Computed values

optB88-vdW gives In5Sc3N8 (Cmm2) (+1.5% biaxial strain in the (010) plane) a calculated smallest direct gap of 0.826 eV.